{"compound": "LiGdHg16Be2Se20", "space_group": "P-4", "method": "r²SCAN+rVV10", "remark": "the magnetic order is undecided", "total magnetic moment per atom [μB per atom]": 0.2}
{"compound": "Ca12Mg6Sb4As2S9", "space_group": "C2/m", "method": "r²SCAN+rVV10", "total magnetic moment per atom [μB per atom]": 0.0}
{"compound": "SnGeP4N8", "space_group": "Pc", "method": "r²SCAN+rVV10", "total magnetic moment per atom [μB per atom]": 0.0}
{"compound": "ThSi3N", "space_group": "P-3m1", "method": "DFT-r2SCAN", "total magnetic moment per atom [μB per atom]": 0.0}